## LaYPd2In4 (010) (#38), 11.4 Å film
DFT-PBEsol results
work function φ: 3.92 eV

## Ru5Co2 (11-20) (#166), 6.6 Å film
DFT-r2SCAN results
total magnetic moment per atom: 0.52 μB/atom

## Si6Ge5Sn (#6), B-for-Si substitution (site 4 of 6), 1 in 24
optPBE-vdW results
remark: doubtful: it includes the strain energy of another functional's geometry
ΔE_sub: 0.76 eV

## CuHg2AlTe3Se (Pc)
DFT-r2SCAN results
volume per atom: 29.7 Å3/atom

## LiCu2TaSe3S (#8)
DFT-PBEsol results
transverse sound velocity v_t of the polycrystalline aggregate: 1.590 km/s
Debye temperature Θ_D from the average sound velocity: 183.3 K

## high-pressure clinoenstatite (MgSiO3) (#15), H-for-O substitution (4-fold site), 1 in 24
DFT-HSE06 results
ΔE_sub: 7.50 eV

## KBiSSe (#8)
DFT-PBEsol results
lattice parameter along the a axis: 14.43 Å
b lattice parameter: 8.328 Å
c-axis length: 8.907 Å
ρ: 5.296 g/cc
mean nearest-neighbour distance: 2.943 Å
lattice angle β of the conventional cell: 122.7 °

## K2SrZn2S4 (C2/m), (010) surface, 8.0 Å film
DFT-r2SCAN results
surface energy per unit area: 0.61 J/m2

## BaPd4B (Pnma), (001) surface, 17.9 Å film
DFT-r2SCAN results
density of states within about 0.2 eV of the Fermi energy: 0.270 states/eV per atom

## delafossite AgInO2, Re-for-Ag substitution, 1 in 7
BLYP results
net spin magnetisation per cell: 4.074 μ_B
max. atomic spin moment m_s: 3.270 μ_B

## Ru3Ir2Cu2Al3 (#2)
r²SCAN+SOC results
density of states within about 0.4 eV of the Fermi energy: 0.842 states/eV per atom

## Au4Cu (100) (#87), 9.6 Å film
DFT-HSE06 results
density of states within about 0.2 eV of the Fermi energy: 0.233 states/eV per atom

## AcLaS4 (010) (#8), 12.9 Å film
DFT-HSE06 results
calculated smallest direct gap: 2.944 eV

## Hf4Zr4Ir4CoNi3 (P-43m)
DFT-PBEsol results
formation energy: -0.63 eV atom⁻¹

## Pb4SnSe5 (100) (#12), 6.2 Å film
MACE-MPA-0 (machine-learned potential) results
surface energy per unit area: 0.32 J/m2

## HfTi11N16 (#6)
evGW@r²SCAN results
calculated energy band gap: 1.04 eV

## In2AlN2As (P3m1), neutral In vacancy (4-fold site), 24-atom cell, from the pure elements
PET-OMat-S (machine-learned potential) results
defect formation enthalpy ΔH_f: 4.66 eV

## Sn3Ge2Se10 (#2), neutral Ge-on-Sn antisite defect (site 2 of 2), 30-atom cell
PBE0-1/3 results
calculated largest energy gap near the Fermi level: 1.835 eV
calculated E_LUMO − E_HOMO: 1.835 eV

## Ca2Pt2Sn (100) (#71), 6.7 Å film
DFT-PBEsol results
work function φ: 3.50 eV

## In4Ga4P7As (Cm)
LAK results
remark: doubtful: it includes the strain energy of another functional's geometry
formation energy: -0.47 eV atom⁻¹

## RbVBr3, (10-10)-oriented slab, about 13 Å thick
DFT (LDA) results
work function φ: 2.47 eV

## Rb2VF4 (#139), Cs-for-Rb substitution, 1 in 8
DSH results
calculated largest energy gap near the Fermi level: 6.605 eV
calculated E_LUMO − E_HOMO: 6.605 eV
net spin magnetisation per cell: 0.000 μ_B
max. atomic spin moment m_s: 2.490 μ_B

## Pb3ZnSTe3 (#38)
DFT (LDA) results
volume per atom: 30.4 Å3/atom

## Ti5In, (010) film, about 12 Å thick
DFT-HSE06 results
calculated energy band gap: 0.00 eV

## PbCd3S4 (010) (#8), 10.5 Å film
DFT-r2SCAN results
surface energy per unit area: 0.36 J/m2

## Ta2Nb10Sn3As (#47)
DFT-r2SCAN results
lattice parameter along the a axis: 5.240 Å
b lattice parameter: 5.283 Å
c-axis length: 10.52 Å

## Zr3GaC (#63)
r²SCAN+D3(BJ)-ATM results
formation energy: -0.82 eV atom⁻¹

## Cu2HfSSe2 (#12)
DFT-HSE06 results
calculated energy band gap: 1.54 eV

## CoPt2 (001) (#141), 11.4 Å film
DFT-HSE06 results
total magnetic moment per atom: 0.95 μB/atom

## PbGe3 (#115), neutral Pb self-interstitial, 32-atom cell
vdW-DF3-opt1 results
remark: doubtful: the cells may differ in a second way, such as a distortion that only some of them made, so their differences needn't come from the stated change
density of states within about 0.4 eV of the Fermi energy: 0.392 states/eV per atom

## Co4Cu (#139), neutral Co monovacancy (next to 12 Co), 25-atom cell, Cu-rich
PET-OMat-S (machine-learned potential) results
defect formation enthalpy ΔH_f: 1.89 eV

## Ba2CdZnO2S2 (P3m1), (11-20) surface, 6.1 Å film
DFT-HSE06 results
mean nearest-neighbour distance: 2.196 Å
vertical distance between the film's topmost and bottommost nuclei: 4.397 Å
minimum nearest-neighbour distance: 1.837 Å